{"formula": "Hf2ZrVO8", "sg": "P-42m", "xc": "r2SCAN", "V/N [A^3/atom]": 10.7}
{"formula": "TiOF₂ (titanium oxydifluoride)", "sg": "P4/mmm", "xc": "LAK", "computed minimum direct energy gap [eV]": 2.598}